Crystal & Case & Theory & Remark & Result \\
\hline
bare Mo(110) slab & Cl atom (in Cl3Si; bonded to Si) of the adsorbed product of the step SiCl4 → SiCl3* + Cl*, adsorbed at a surface density of 0.89 × 10¹⁴ per cm² & PBEsol ΔSCF on r2SCAN+rVV10 geometries & not checked against measurements; the product may have lower forms; a charge-transfer final state, so the main line may lie higher & ΔBE(Cl 2p3/2) vs. Cl bonded to Si in SiCl4(g) (adsorbate-free surface work function Φ added) -2.72 eV \\
bare Ir(111) slab & Cl atom (bonded to Zr) of intact adsorbed ZrCl4, adsorbed at a surface density of 0.98 × 10¹⁴ per cm² & RPBE ΔSCF on r2SCAN+rVV10 geometries & not checked against measurements & ΔBE(Cl 2p3/2) vs. Cl bonded to Zr in ZrCl4(g) (adsorbate-free surface work function Φ added) -2.47 eV \\
clean (0001) surface of β-Si3N4 & Cl atom (in BCl2; bonded to B) of reacted BCl3 (split into BCl2 (on N and Si) and Cl (on Si)), adsorbed at a surface density of 0.67 × 10¹⁴ per cm² & PBEsol ΔSCF on r2SCAN+rVV10 geometries & not checked against measurements; the surface is metastable, as it has a lower form; other products may be lower & Cl 2p3/2 binding energy shift relative to Cl bonded to B in gas-phase BCl3 -0.61 eV \\
bare Ru(0001) & Cl atom (bonded to 3 Ru of the surface; one of 3 alike) of reacted PCl3 (split into P (on Ru) and 3 × Cl (on Ru)), coverage 0.99 per nm² & r2SCAN ΔSCF on r2SCAN+rVV10 geometries & not checked against measurements; other products may be lower & ΔBE(Cl 2p3/2) vs. Cl bonded to P in PCl3(g) (adsorbate-free surface work function Φ added) -2.55 eV; Cl 2p3/2 binding-energy shift excluding final-state relaxation, relative to Cl bound to P in gaseous PCl3 and aligned to the vacuum level by adding the adsorbate-free work function 0.53 eV; electronic relaxation part of the work-function-corrected chlorine 2p3/2 XPS shift vs. Cl attached to P in PCl3 vapour (Φ of the adsorbate-free surface added) -3.08 eV \\
dried a-SiO2 with strained, exposed Si atoms and 1.4 free OH groups per nm² & Cl atom (in Cl5Ta; bonded to Ta; Cl-Ta 2.32 Å; one of 3 alike) of reacted TaCl5 (inserted into a surface Si-O bond), adsorbed at a surface density of 0.69 × 10¹⁴ per cm² & HSE06 ΔSCF on r2SCAN+rVV10 geometries & not checked against measurements; one small patch, and a learned potential made the glass; the surface is metastable, as it has a lower form; other products may be lower & Cl 2p3/2 binding energy minus the mean 2p3/2 binding energy of the inequivalent Cl atoms bonded to Ta in gaseous TaCl5 -1.51 eV \\
clean NiSi(010) surface (indexed in Pnma with b as the shortest axis) & Cl atom (in Cl2Sn; bonded to Sn, and to Ni of the surface) of reacted SnCl4 (split into Cl2Sn (on Ni and Si) and 2 × Cl (on Si)), adsorbed at a surface density of 0.89 × 10¹⁴ per cm² & r2SCAN ΔSCF on r2SCAN+rVV10 geometries & not checked against measurements; the thin slab distorts; the surface is metastable, as it has a lower form; other products may be lower & ΔBE(Cl 2p3/2) vs. Cl bonded to Sn in SnCl4(g) (adsorbate-free surface work function Φ added) -3.55 eV; Cl 2p3/2 binding-energy shift excluding final-state relaxation, relative to Cl bound to Sn in gaseous SnCl4 and aligned to the vacuum level by adding the adsorbate-free work function -1.09 eV; electronic relaxation part of the work-function-corrected chlorine 2p3/2 XPS shift vs. Cl attached to Sn in SnCl4 vapour (Φ of the adsorbate-free surface added) -2.46 eV \\
bare amorphous InGaZnO4 & Cl atom (bonded to Zr, and to Zn of the surface) of intact adsorbed ZrCl4, coverage 0.86 per nm² & PBEsol ΔSCF on r2SCAN+rVV10 geometries & not checked against measurements; one small patch, and a learned potential made the glass & Cl 2p3/2 binding energy shift relative to Cl bonded to Zr in gas-phase ZrCl4 -1.11 eV \\
a-HfO2 (6.7 OH/nm²) & Cl atom (bonded to Si, and to Hf of the surface) of intact adsorbed SiMe3Cl, adsorbed at a surface density of 0.84 × 10¹⁴ per cm² & r2SCAN ΔSCF on r2SCAN+rVV10 geometries & not checked against measurements; one small patch, and a learned potential made the glass & ΔEB(Cl 2p3/2) vs. Si-bound Cl in SiMe3Cl(g) -0.66 eV; initial-state part of the Cl 2p3/2 shift (relative to Cl bonded to Si in gaseous SiMe3Cl) 0.68 eV; final-state (screening) part of the Cl 2p3/2 shift (relative to Cl bonded to Si in gaseous SiMe3Cl) -1.34 eV \\
Al2O3 (amorphous, bare surface) & Cl atom (in Cl3Hf; bonded to Hf, and to Al of the surface) of reacted HfCl4 (split into Cl3Hf (on Al and O) and Cl (on Al)), adsorbed at a surface density of 0.90 × 10¹⁴ per cm² & PBEsol ΔSCF on r2SCAN+rVV10 geometries & not checked against measurements; one small patch, and a learned potential made the glass; other products may be lower & Cl 2p3/2 binding energy shift relative to Cl bonded to Hf in gas-phase HfCl4 -0.05 eV \\
Si(100)-(2×1) with every dimer capped by one NH2 and one H, the NH2 groups aligned on one side of the row & Cl atom (bonded to Hf; one of 4 alike) of intact adsorbed HfCl4, adsorbed at a surface density of 0.85 × 10¹⁴ per cm² & PBEsol ΔSCF on r2SCAN+rVV10 geometries & not checked against measurements & Cl 2p3/2 binding energy shift relative to Cl bonded to Hf in gas-phase HfCl4 -3.41 eV \\
bare Cu(111) slab & Cl atom (bonded to Si; one of 2 alike) of intact adsorbed SiCl2, adsorbed at a surface density of 1.14 × 10¹⁴ per cm² & r2SCAN ΔSCF on r2SCAN+rVV10 geometries & not checked against measurements; at best metastable, as a reacted form is lower & ΔBE(Cl 2p3/2) vs. Cl bonded to Si in SiCl2(g) (adsorbate-free surface work function Φ added) -2.44 eV; Cl 2p3/2 binding-energy shift excluding final-state relaxation, relative to Cl bound to Si in gaseous SiCl2 and aligned to the vacuum level by adding the adsorbate-free work function 0.04 eV; electronic relaxation part of the work-function-corrected chlorine 2p3/2 XPS shift vs. Cl attached to Si in SiCl2 vapour (Φ of the adsorbate-free surface added) -2.48 eV \\